DFT results

[r²SCAN] PdBr2 (space group Pnnm): total magnetic moment per atom = 0.0 μB/atom
[r2SCANh] triclinic molybdic oxide (space group P-1): total magnetic moment per atom = 0.0 μB/atom
[r2SCAN+rVV10] trigonal KAl2GeAs (space group P-3m1): total magnetic moment per atom = 0.0 μB/atom
[r²SCAN] VSbO4 (space group C2/c): total magnetic moment per atom = 0.0 μB/atom